First-principles data

[DFT-PBEsol] BaSrZnAl (R3m), (11-20) surface, 4.5 Å film: surface energy = 0.60 J/m2
[B1WC] Sc2InN3 (Pmmm), neutral In vacancy, 24-atom cell (remark: doubtful: the moment doesn't fit the electron count, so bands are partly filled on this k-mesh): theoretical widest gap near the Fermi level = 0.812 eV, theoretical gap between filled and empty levels = 0.000 eV, net spin moment of the cell = 2.037 μB, largest spin moment on one atom = 0.367 μB
[DFT-HSE06] SrCrNiP2 (I-4m2): density of states within about 0.4 eV of the Fermi level = 0.416 states/eV per atom
[DFT-PBEsol] Heusler VNi₂Ga, (110) facet, 8.1 Å thick layer: surface energy = 2.05 J/m2